crystal; system; theory; remark; result
first transition state for oxidising the Ga-P bond of the cluster Ga(OH)2(H2O)-PH2 (modelling GaP) with HO2⁻ in water; "3 further explicit waters, etchant at 1 mol/L, multistep oxidation; at this point: P-O forms, O-O breaks and 2 H transfers"; ωB97M-V/SMD//B3LYP-D4; probably too high, as this functional overestimates saddles with a long O-O bond; "Ga-P Wiberg bond order (bond to the leaving group) 0.81; IAO partial charge of the central Ga 1.11 e; IAO-derived partial atomic charge on the P being displaced -0.08 e"
intermediate 1 for oxidative attack of H2O2 on the Ga-P bond of Ga(OH)2(H2O)-PH2 (GaP model cluster) in aqueous solution; "6 further explicit waters, etchant at 1 mol/L, multistep oxidation; at this point: with the bond whole and a new group other than water on the metal"; ωB97M-V/SMD//B3LYP-D4; -; "Ga-P Wiberg bond order (bond to the leaving group) 0.96; IAO partial charge of the central Ga 1.09 e; IAO-derived partial atomic charge on the P being displaced -0.21 e"
second transition state in the aqueous oxidation of the Ga-P bond of Ga(OH)2(H2O)-PH2 (a cluster model of GaP) by H2O2 with H3O⁺; "3 further explicit waters, etchant at 1 mol/L, its parts already together, multistep oxidation; at this point: Ga-O forms and 2 H transfers"; ωB97M-V/SMD//B3LYP-D4; -; "Ga-P Wiberg bond order (bond to the leaving group) 0.50; IAO partial charge of the central Ga 1.21 e; IAO-derived partial atomic charge on the P being displaced 0.26 e; WBI(Ga–O, forming) 0.37"